First-principles data

YZr2Se [P4/nmm, no. 129]
functional: r2SCAN
incompressibility: 77 GPa

ZnInGeN3 [Pna2_1, no. 33]
functional: r2SCAN
density ρ: 6.45 g/cm³
energy above the lowest-energy combination of other phases: 24 meV atom⁻¹
cohesive energy (E_coh): 3.92 eV per atom

AuGaZrO4 [C2/c]
functional: r2SCAN
density ρ: 7.77 g/cm³
cohesive energy (E_coh): 5.61 eV per atom

ZrNb2O6 [P4_2/mnm, no. 136]
functional: HSE06
formation energy from the elements: -2.9 eV per atom

Ru2CuSn [P21/m], no spin
functional: r2SCAN
formation energy from the elements: 0.0 eV per atom

Ti4Cr2InSn [P-4m2, no. 115]
functional: r2SCAN
rigidity modulus: 51 GPa
Young's modulus: 132 GPa

VCrCo2Si2 [P-62m, no. 189]
functional: r2SCAN
density ρ: 6.37 g/cm³
energy above the lowest-energy combination of other phases: 51 meV atom⁻¹
cohesive energy (E_coh): 4.90 eV per atom
density of states at the Fermi energy: 0.47 per eV per atom

MnNH·NH3 [P2_1/c, no. 14], transition: Néel
functional: HSE06 fit to orders
molecular-field Néel point (HSE06 fit to ordered spin states): 2694 K
HSE06 Weiss constant from a fit to ordered spin states: -3778 K
magnon bandwidth from HSE06 energy mapping: 277 meV
spin-wave velocity v_sw from exchange constants fitted to magnetic orders in HSE06: 77.2 km s⁻¹